Computed values

CaMgPt₂O₆ (space group R3, No. 146) by r2SCAN -> enthalpy of formation -1.60 eV per atom